Simulation summary

hexagonal molybdenum trisulfide (MoS3) (No. 173) by DFT (r2SCAN) (remark: doubtful) => m_h* (harmonic average over directions) 3.053 mₑ
monoclinic Ni1 O6 Sm2 Zn1 (No. 12) by DFT (r2SCAN) => calculated E_gap 0.00 eV